Computed values

At the r²SCAN level, O impurity at the fcc-Cu Σ13(510)[001] STGB (substituting on the most compressed Cu site, one solute atom per 0.98 nm²) (remark: this method missed its lab check) shows a solute segregation energy, referenced to an interstitial site in bulk Cu (negative values favour segregation) of -0.80 eV.